Simulation summary

r2SCAN on r2SCAN+rVV10 geometries run on clean β-Si3N4(0001) slab, reacted GeH4 (split into GeH3 (on N and Si) and H (on Si)), coverage 0.67 per nm² (remark: the surface is metastable, as it has a lower form; other products may be lower) finished: adsorbate-induced vacuum level shift relative to the adsorbate-free surface = -0.57 eV